First-principles data

At the r2SCAN with HSE06 band edges level, a missing strontium atom in hexagonal Sr₃SbBO₃ [P6₃/mmc, No. 194] (2b (0, 0, 0.25)) (remark: further charges may be stable) shows a trap level E_t − E_v (−/2−) of 0.82 eV and a trap depth E_c − E_t (−/2−) of 2.11 eV.